Calculated properties

compound	theory	Ev(film) - Ev(substrate) [eV]	Ec(film) - Ec(substrate) [eV]
Fm-3m BaS(100) on F-43m CdS(110)	r²SCAN+rVV10 with HSE06 band edges	-0.20	0.76